Computed values

* Br₄P₂ (011̄) (P1̄): r²SCAN+D4 E_surf 0.1 J/m2
* antifluorite Mg2Ge (Fm-3m): r2SCAN volume 21 Å3/atom